DFT results

Crystal	Method	Electron effective mass [m_0]
cubic BiGaO₃	optB88-vdW	0.20